Calculated properties

HSE06 predicts that tetragonal CoTiNi$_2$N (#123) (on the lattice of CoPtNi2N) (remark: doubtful) has a largest spin moment on one atom of 1.718 μB.